DFT results

| Compound | Space group | System | Method | Remark | Result |
|---|---|---|---|---|---|
| CsCl-type TiRu | - | - | vdW-DF3-opt1 | - | electronic DOS in a window of about ±0.4 eV centered on the Fermi energy 0.304 states/eV per atom |
| La4 Po1 Te3 | Pm-3m, #221 | neutral La-site vacancy (next to 2 Po and 4 Te), 32-atom cell | DFT (LDA) | - | electronic DOS in a window of about ±0.4 eV centered on the Fermi energy 0.548 states/eV per atom |
| Ba1 Pt2 Sc2 | I4/mmm, #139 | Ti-for-Sc substitution, 1 in 10 | DFT-PBEsol | doubtful: the average over energy may be far from the value at the Fermi level itself, and can even change the other way | electronic DOS in a window of about ±0.4 eV centered on the Fermi energy 0.836 states/eV per atom |
| Ge3 Sr5 | I4/mcm, #140 | Si-for-Ge substitution (8-fold site), 1 in 12 | DFT-PBEsol | doubtful: it relaxed to a cell whose proportions differ from the given one's by over 8% | electronic DOS in a window of about ±0.4 eV centered on the Fermi energy 0.508 states/eV per atom |
| C8 Mo1 Nb1 Zr6 | C2/m, #12 | P-for-C substitution (site 2 of 4), 1 in 24 | r2SCAN+SOC | doubtful: the cells may differ in a second way, such as a distortion that only some of them made, so their differences needn't come from the stated change | electronic DOS in a window of about ±0.4 eV centered on the Fermi energy 0.196 states/eV per atom |
| La6As2SbBiP2 | C2/m | - | DFT-PBEsol | - | electronic DOS in a window of about ±0.4 eV centered on the Fermi energy 0.185 states/eV per atom; enthalpy of mixing ΔH_mix from the C2/m end members La6As2SbBi3 and La6As2SbP3 37.07 meV per atom |
| Al5 W1 | P6_322, #182 | Ir-for-W substitution, 1 in 8 | DFT-PBEsol | - | electronic DOS in a window of about ±0.4 eV centered on the Fermi energy 0.229 states/eV per atom |
| La2GaAl5 | Amm2 | - | AM05 | - | electronic DOS in a window of about ±0.4 eV centered on the Fermi energy 0.343 states/eV per atom |